formula & space group & system & theory & remark & shortest Pb–O bond length, q = 0 [Å] & Pb displacement from the ideal lattice site, charge state 0 [Å] & shortest Pb–O bond length, q = -2 [Å] & Pb displacement from the ideal lattice site, charge state -2 [Å] \\
\hline
tetragonal BaTiO3 & P4mm & Pb on Ti's site & r2SCAN & the perfect host is probably unstable at 0 K & 2.11 & 0.09 & 2.27 & 0.05 \\